First-principles data

We ran optB86b-vdW on cubic BiAgCs₂F₆ (Fm3̄m) and found that its mass density is 5.62 g/cc and its energy relative to competing phases is 20 meV/atom.

When monoclinic Mn₂Ba₂As₂O (C2/m) is calculated with r2SCAN, the mass density is 5.65 g/cc, the energy relative to competing phases is -21 meV/atom and the cohesive energy is 4.25 eV/atom.

When orthorhombic MnZrP (Pnma) is calculated with r2SCAN, the mass density is 6.62 g/cc, the energy relative to competing phases is -58 meV/atom, the cohesive energy is 5.20 eV/atom and the electronic density of states at the Fermi level N(E_F) is 0.27 per eV per atom.

When tetragonal In₂CuAsTe₂ (I4̄m2) is calculated with r2SCAN+rVV10, the mass density is 5.90 g/cc, the energy relative to competing phases is 2 meV/atom and the cohesive energy is 3.25 eV/atom.

We ran r2SCAN on hexagonal Ag₂Mg₃Ca (P6/mmm) and found that its mass density is 3.98 g/cc, its energy relative to competing phases is 34 meV/atom, its cohesive energy is 2.34 eV/atom and its electronic density of states at the Fermi level N(E_F) is 0.41 per eV per atom.

When monoclinic InSbTe₃ (P2/m) (ISPIN = 1) is calculated with r2SCAN+rVV10, the mass density is 6.41 g/cc, the cohesive energy is 2.82 eV/atom and the electronic density of states at the Fermi level N(E_F) is 0.315 per eV per atom.

We ran r2SCAN+rVV10 on orthorhombic SrBaSb₃ (Pnna) and found that its mass density is 5.65 g/cc, its energy relative to competing phases is 38 meV/atom, its cohesive energy is 3.49 eV/atom and its electronic density of states at the Fermi level N(E_F) is 0.30 per eV per atom.

When orthorhombic InHgAc₂ (Pmma) is calculated with r2SCAN, the mass density is 9.43 g/cc, the energy relative to competing phases is 39 meV/atom, the cohesive energy is 3.02 eV/atom and the electronic density of states at the Fermi level N(E_F) is 1.03 per eV per atom.

When hexagonal RuTaSi (P6̄2m) (ISPIN = 1) is calculated with r2SCAN, the mass density is 11.78 g/cc, the cohesive energy is 6.99 eV/atom and the electronic density of states at the Fermi level N(E_F) is 0.718 per eV per atom.

We ran r2SCAN on tetragonal Pd₂Zr (I4/mmm) and found that its mass density is 9.79 g/cc, its energy relative to competing phases is 11 meV/atom, its cohesive energy is 5.41 eV/atom and its electronic density of states at the Fermi level N(E_F) is 0.58 per eV per atom.

When CaPd4Ga6 (P-6m2) is calculated with r2SCAN, the mass density is 7.86 g/cc, the energy relative to competing phases is 54 meV/atom, the cohesive energy is 3.83 eV/atom and the electronic density of states at the Fermi level N(E_F) is 0.31 per eV per atom.

We ran r2SCAN on monoclinic K₃SiS₃ (C2/m) and found that its mass density is 2.08 g/cc, its energy relative to competing phases is -11 meV/atom and its cohesive energy is 3.64 eV/atom.

When Ti4N3 (C2/m) is calculated with r2SCAN, the mass density is 5.15 g/cc, the energy relative to competing phases is 1 meV/atom, the cohesive energy is 6.50 eV/atom and the electronic density of states at the Fermi level N(E_F) is 0.48 per eV per atom.

When orthorhombic AlV₅C₂ (Cmcm) (ISPIN = 1) is calculated with r2SCAN, the mass density is 5.45 g/cc, the cohesive energy is 5.76 eV/atom and the electronic density of states at the Fermi level N(E_F) is 0.503 per eV per atom.

When orthorhombic Al₃Ag₂ (Immm) is calculated with r2SCAN, the mass density is 6.03 g/cc, the energy relative to competing phases is 25 meV/atom, the cohesive energy is 3.31 eV/atom and the electronic density of states at the Fermi level N(E_F) is 0.33 per eV per atom.

When tetragonal CdAg₃ (I4/mmm) is calculated with r2SCAN, the mass density is 10.10 g/cc, the energy relative to competing phases is -3 meV/atom, the cohesive energy is 2.47 eV/atom and the electronic density of states at the Fermi level N(E_F) is 0.26 per eV per atom.

When LaMg3Al8 (P3m1) is calculated with r2SCAN, the mass density is 3.05 g/cc, the energy relative to competing phases is 26 meV/atom, the cohesive energy is 3.30 eV/atom and the electronic density of states at the Fermi level N(E_F) is 0.34 per eV per atom.

We ran r2SCAN on SrInReO6 (P-31c) and found that its mass density is 6.11 g/cc, its energy relative to competing phases is 120 meV/atom and its cohesive energy is 5.30 eV/atom.

When monoclinic IrTh₃Se₂ (C2/m) is calculated with r2SCAN, the mass density is 10.53 g/cc, the energy relative to competing phases is -15 meV/atom, the cohesive energy is 6.58 eV/atom and the electronic density of states at the Fermi level N(E_F) is 0.46 per eV per atom.

We ran r2SCAN on cubic perovskite lead hafnium oxide and found that its mass density is 10.21 g/cc, its energy relative to competing phases is 61 meV/atom and its cohesive energy is 6.26 eV/atom.

We ran r2SCAN on orthorhombic Nb₃Ti₅ (Pmm2) and found that its mass density is 6.08 g/cc, its energy relative to competing phases is 54 meV/atom, its cohesive energy is 5.29 eV/atom and its electronic density of states at the Fermi level N(E_F) is 1.14 per eV per atom.

We ran PBEsol on ThCr2Si2-type Co₂SmSi₂ and found that its mass density is 7.36 g/cc, its energy relative to competing phases is -64 meV/atom and its electronic density of states at the Fermi level N(E_F) is 0.59 per eV per atom.

When trigonal NbK₂F₆ (P3̄m1) is calculated with r2SCAN+rVV10, the mass density is 3.57 g/cc, the energy relative to competing phases is 14 meV/atom and the cohesive energy is 4.84 eV/atom.

When rhombohedral V₂Hf₂C₃ (R3̄m) is calculated with r2SCAN, the mass density is 9.84 g/cc, the energy relative to competing phases is 132 meV/atom, the cohesive energy is 7.16 eV/atom and the electronic density of states at the Fermi level N(E_F) is 0.37 per eV per atom.